First-principles data

Compound, Symmetry, Case, Functional, Remark, Result, experiment
orthorhombic Ba2Lu2O5, Ima2, -, DFT-PBEsol, -, cell volume per atom 17.5 Å^3/atom, -
rhombohedral CaPb2Br6, R-3m, -, DFT-r2SCAN, -, electron band mass 0.45 m_e, -
antiperovskite Ti3InN, -, "-2.4% strain along [001], no Poisson relaxation", DFT-HSE06, -, computed bandgap 0.00 eV, -
VMn2Si, P4/mmm, -1.5% biaxial strain in the (001) plane, DFT-PBEsol, -, density of electronic states g(E) within roughly 0.2 eV on either side of the Fermi level 0.865 states/eV per atom; mean Fermi velocity ⟨v_F⟩ 2.410 10⁵ m/s; spin polarisation near the Fermi level -38.55 %; largest local magnetic moment (spin contribution) 0.446 μ_B; MAE (positive for easy axis) 0.012 meV per atom; uniaxial magnetocrystalline anisotropy constant K_u (positive for easy axis) 0.177 MJ/m³, -
monoclinic CuBiTe, C2/c, cell parameters taken from AuBiTe, BEEF-vdW, -, density of electronic states g(E) within roughly 0.4 eV on either side of the Fermi level 0.201 states/eV per atom, -
hexagonal UCuSn, P6_3/mmc, +1% equibiaxial strain in (0001), DFT-PBEsol, -, (0001) out-of-plane strain -0.955 %, -
Mn2Ru2PdPt5Ni6, Fmm2, -, PET-OMat-S (machine-learned potential), -, cell volume per atom 13.4 Å^3/atom, -
tetragonal ScRhSnAl4, P4/mmm, -, DFT-PBEsol, -, density of electronic states g(E) within roughly 0.2 eV on either side of the Fermi level 0.340 states/eV per atom, -
orthorhombic Ag2SnSe3, Cmc2_1, -4.5% equibiaxial strain in (001), DFT-r2SCAN, -, maximum distance from Ag to its first-shell neighbors 2.675 angstrom; (001) out-of-plane strain 4.628 %, -
monoclinic Cd2Si2PAs3, Cm, "P1 configuration, 50% heteroatomic pairs", DFT-PBEsol, -, enthalpy of formation -0.03 eV per atom, -
monoclinic AgMoP2S6, P2/c, -, TASK, -, density of electronic states g(E) within roughly 0.4 eV on either side of the Fermi level 0.160 states/eV per atom, -
triclinic MoCo3SiGe3, P1, under 5 GPa, DFT-r2SCAN, -, maximum distance from Mo to its first-shell neighbors 2.879 angstrom; relative volume variation -2.655 %, -
In4AlN3As2, Cm, +1% uniaxial strain along [010], DFT (LDA), -, density of electronic states g(E) within roughly 0.2 eV on either side of the Fermi level 0.075 states/eV per atom, -
monoclinic RuIrAg3Al5, Cm, -, DFT-PBEsol, -, computed bandgap 0.00 eV, -
monoclinic Ir2NiAg3, C2/m, -, r2SCAN+rVV10, -, cell volume per atom 14.7 Å^3/atom, -
rhombohedral CoAlF6, R-3, -, DFT-PBEsol, -, enthalpy of formation -2.61 eV per atom, -
tetragonal Cs2US4, I4/mmm, -, DFT-PBEsol, -, enthalpy of formation -1.33 eV per atom, -
triclinic BaSc2Te4O12, P-1, -1.2% [100] uniaxial strain, DFT-PBEsol, -, computed bandgap 3.27 eV, -
orthorhombic Zr3Ni4Ge4, Immm, -2.4% equibiaxial strain in (001), DFT-r2SCAN, -, maximum distance from Ge to its first-shell neighbors 2.852 angstrom; (001) out-of-plane strain 1.675 %, -
rhombohedral ErTlS2, R-3m, -, HISS, -, magnetic moment per atom 0.75 Bohr magnetons per atom, -
Ti2Co2Ag, P4/mbm, -, DFT-PBEsol, without LO-TO splitting, highest optical phonon frequency at Γ 309 cm^-1, -
orthorhombic Al4NP2As, Pmm2, -, DFT-PBEsol, -, cell volume per atom 17.9 Å^3/atom, -
tetragonal Pd8SeS, P-4, -0.8% [100] uniaxial strain, DFT-PBEsol, -, density of electronic states g(E) within roughly 0.2 eV on either side of the Fermi level 0.478 states/eV per atom; strain energy per atom 0.425 meV per atom; applied uniaxial stress (σ > 0 for tension) -1.152 GPa, -
hexagonal SiSe2, P6_322, -, PBEsol0, -, computed bandgap 1.82 eV, SiSe2 (phase not stated): band gap = 2.4 eV
monoclinic BaTi2O5, C2/m, "+2.25% shear, axes [100] and [010]", DFT-HSE06, -, computed min. direct gap 4.108 eV, -
monoclinic KHgO, C2/m, -, DFT-PBEsol, -, cell volume per atom 24.8 Å^3/atom, -
monoclinic Nb2V2Si3, C2/m, -, HSE12s+SOC, -, cell volume per atom 14.3 Å^3/atom, -
KNaMgCdBi2, Pmm2, -, DFT-PBEsol, -, computed bandgap 0.00 eV, -
orthorhombic Ni3Au3Ga2, Pmmm, -, SOGGA11, -, density of electronic states g(E) within roughly 0.2 eV on either side of the Fermi level 0.503 states/eV per atom, -
rhombohedral Pb5Mg2Se2Te5, R3m, +0.5% equibiaxial strain in (0001), DFT-PBEsol, -, cell volume per atom 29.9 Å^3/atom, -
cubic CrMn2Ir, Fm-3m, -, PET-OMat-S (machine-learned potential), doubtful: the cell is unstable against strain in DFT, bulk elastic modulus 188 GPa, -
NiPtCuAl3, Pmm2, at 5 GPa, DFT-HSE06, -, computed bandgap 0.00 eV, -